DFT results

We ran DFT (PBEsol) on Ba2TiPbO6 [Fm-3m] (-3.6% biaxial strain in the (001) plane, other dimensions held) and found that its calculated E_gap is 2.1 eV.